Simulation summary

Q: What does rev-vdW-DF2 give for solid Fe(C5Me5)(C4H4N) (C4H4N has SMILES c1cc[n-]c1) (molecular crystal, space group P21/c, 4 formula units per primitive cell, an ordered model of a disordered crystal)?
A: The d_avg(Fe–N) is 2.039 Å, the d_avg(Fe–C) is 2.035 Å, the closest intermolecular N···H contact is 2.41 Å, the closest intermolecular C···H contact is 2.58 Å and the shortest intermolecular d(H···H) is 2.22 Å.